* OsBe3 (space group I4/mmm): r²SCAN net spin moment 0.00 μ_B/atom
* Li3MgPd2Ge2 (space group P-4m2): r²SCAN net spin moment 0.00 μ_B/atom
* YBr4O2(ClO2) (space group P-1): r2SCAN+rVV10 net spin moment 0.00 μ_B/atom
* LiCdSb (space group F-43m): GGA-PBEsol net spin moment 0.00 μ_B/atom
* TiBrF3 (space group Cmc2_1): rev-vdW-DF2 net spin moment 0.00 μ_B/atom
* NaPd2Tl3 (space group P6/mmm): r²SCAN net spin moment 0.00 μ_B/atom
* Li2Al2Si (space group I41/amd): r²SCAN net spin moment 0.00 μ_B/atom
* Mg3ScAl5Si3N12 (space group P1): r²SCAN net spin moment 0.00 μ_B/atom
* PdCl2 (space group Immm): r2SCAN+rVV10 net spin moment 0.00 μ_B/atom
* pyrophyllite-1Tc (AlSi2O5(OH)): r2SCAN+rVV10 net spin moment 0.00 μ_B/atom
* rock-salt CdTe: rev-vdW-DF2 net spin moment 0.00 μ_B/atom
* BaTaNbO6 (space group P-1): r²SCAN net spin moment 0.00 μ_B/atom